Relaxed structures from a DFT study of the reaction Ru(CH3)Cp(CO)2* → Ru(CH2)Cp(CO)2* + H* on Ru(0001) precovered with 10.1 H per nm²

They can include metastable forms and reference structures, such as a clean host or a free molecule. Learned potentials proposed many of the starting structures, and made any amorphous part.

A slab (H16Ru100), relaxed in rev-vdW-DF2 with the first 50 atoms held:
116
Lattice="13.5531 0 0 -6.7765 11.7373 0 0 0 25" pbc="T T F"
Ru 0 1.565 6
Ru 2.711 1.565 6
Ru 5.421 1.565 6
Ru 8.132 1.565 6
Ru 10.842 1.565 6
Ru -1.355 3.912 6
Ru 1.355 3.912 6
Ru 4.066 3.912 6
Ru 6.777 3.912 6
Ru 9.487 3.912 6
Ru -2.711 6.26 6
Ru 0 6.26 6
Ru 2.711 6.26 6
Ru 5.421 6.26 6
Ru 8.132 6.26 6
Ru -4.066 8.607 6
Ru -1.355 8.607 6
Ru 1.355 8.607 6
Ru 4.066 8.607 6
Ru 6.776 8.607 6
Ru -5.421 10.955 6
Ru -2.711 10.955 6
Ru 0 10.955 6
Ru 2.711 10.955 6
Ru 5.421 10.955 6
Ru 1.355 0.782 8.138
Ru 4.066 0.782 8.138
Ru 6.777 0.782 8.138
Ru 9.487 0.782 8.138
Ru 12.198 0.782 8.138
Ru 0 3.13 8.138
Ru 2.711 3.13 8.138
Ru 5.421 3.13 8.138
Ru 8.132 3.13 8.138
Ru 10.843 3.13 8.138
Ru -1.355 5.477 8.138
Ru 1.355 5.477 8.138
Ru 4.066 5.477 8.138
Ru 6.777 5.477 8.138
Ru 9.487 5.477 8.138
Ru -2.711 7.825 8.138
Ru 0 7.825 8.138
Ru 2.711 7.825 8.138
Ru 5.421 7.825 8.138
Ru 8.132 7.825 8.138
Ru -4.066 10.172 8.138
Ru -1.355 10.172 8.138
Ru 1.355 10.172 8.138
Ru 4.066 10.172 8.138
Ru 6.777 10.172 8.138
Ru 0.004 1.561 10.267
Ru 2.71 1.565 10.262
Ru 5.423 1.564 10.27
Ru 8.135 1.563 10.271
Ru 10.848 1.563 10.257
Ru -1.355 3.911 10.255
Ru 1.353 3.913 10.27
Ru 4.067 3.913 10.267
Ru 6.778 3.911 10.271
Ru 9.491 3.911 10.272
Ru -2.709 6.259 10.256
Ru 0.003 6.26 10.258
Ru 2.71 6.261 10.27
Ru 5.42 6.261 10.263
Ru 8.132 6.26 10.259
Ru -4.069 8.611 10.268
Ru -1.357 8.606 10.267
Ru 1.355 8.606 10.257
Ru 4.071 8.607 10.267
Ru 6.781 8.611 10.258
Ru -5.427 10.951 10.252
Ru -2.711 10.953 10.264
Ru 0.004 10.953 10.27
Ru 2.715 10.952 10.257
Ru 5.423 10.953 10.269
Ru 1.349 0.752 12.34
Ru 12.202 0.772 12.327
Ru 5.444 7.849 12.343
Ru 8.125 7.824 12.324
Ru -4.097 10.177 12.34
Ru 4.075 10.175 12.327
Ru 6.771 10.173 12.324
Ru 4.049 0.771 12.36
Ru 6.778 0.784 12.394
Ru 9.524 0.762 12.363
Ru -0.023 3.098 12.368
Ru 2.709 3.109 12.391
Ru 5.429 3.126 12.394
Ru 8.137 3.127 12.393
Ru 10.863 3.098 12.365
Ru -1.372 5.468 12.385
Ru 1.361 5.474 12.391
Ru 4.083 5.489 12.39
Ru 6.791 5.508 12.361
Ru 9.47 5.511 12.366
Ru -2.75 7.821 12.367
Ru 0.018 7.837 12.388
Ru 2.729 7.859 12.369
Ru -1.374 10.181 12.394
Ru 1.393 10.168 12.364
H 1.324 2.307 13.418
H 4.04 2.336 13.431
H 6.781 2.349 13.444
H 9.534 2.321 13.425
H -2.698 4.707 13.411
H -0.024 4.685 13.411
H 2.707 4.693 13.421
H 5.427 4.722 13.423
H 8.139 4.749 13.429
H -1.373 7.034 13.4
H 1.356 7.062 13.421
H 4.087 7.091 13.42
H -2.761 9.385 13.418
H 0.01 9.382 13.415
H -1.378 11.72 13.433
H 1.403 11.712 13.421
